First-principles data

When SmRhSn (#189) is calculated with r2SCAN, the electrical resistivity at 300 K is 75.0 μΩ cm.

We ran PBEsol with spin–orbit coupling on MoSi2-type Hf₂Cu (#139) and found that its electrical resistivity at 300 K is 29.0 μΩ cm.

When BaSrGa₂Si₂ (#164) is calculated with r2SCAN, the electrical resistivity at 300 K is 130.0 μΩ cm.

We ran r2SCAN on SmAu₂Si₂ (#139) and found that its electrical resistivity at 300 K is 16.0 μΩ cm.